ordered Si0.5Ge0.25Sn0.25 [P3m1, #156], (11-20)-oriented surface, 6.1 Å film, hydrogen-capped / PBEsol / distance between the slab's top and bottom atomic planes, not counting H: 4.205 Å / smallest separation between two non-hydrogen atoms: 2.357 Å
ordered Sn0.25Si0.75 [Fmm2, #42], (010)-oriented surface, 9.6 Å film, hydrogen-capped / r2SCAN / distance between the slab's top and bottom atomic planes, not counting H: 8.320 Å / smallest separation between two non-hydrogen atoms: 2.360 Å